First-principles data

Compound  System  Functional  Remark  Nuclear quadrupole coupling constant C_Q of ⁷¹Ga [MHz]  Quadrupolar asymmetry parameter ηQ
amorphous InGaZnO4 (cooled at 270 K/ps)  Ga atom (bonded to 4 O; to 5 O without the defect; 3.42 Å from the defect) at an O vacancy holding two H (charge +2; as one H on metal and a hydroxyl; the missing O was bonded to 1 In, 1 Ga and 2 Zn; nearest metals Ga at 1.8 Å, In at 2.1 Å, Zn at 2.4 Å, Zn at 2.5 Å and In at 3.5 Å)  r2SCAN meta-GGA  such values missed their lab check; a learned potential made the glass; the sign means little, as η is near 1  -21.2  0.97